Simulation summary

Calculations on CuAgBiO4 (No. 2) with DFT-HSE06 (remark: doubtful: it includes the strain energy of another functional's geometry) yield an energy of mixing ΔE_mix (reference states: Cu2BiO4 and Ag2BiO4, both in space group I41/a) of -18.65 meV per atom.